Au2Ag8InSn (Cm) / AM05 (remark: doubtful: it includes the strain energy of another functional's geometry) / ΔH_mix relative to AuAg4Sn (Amm2) and AuAg4In (Amm2): 0.076 meV per atom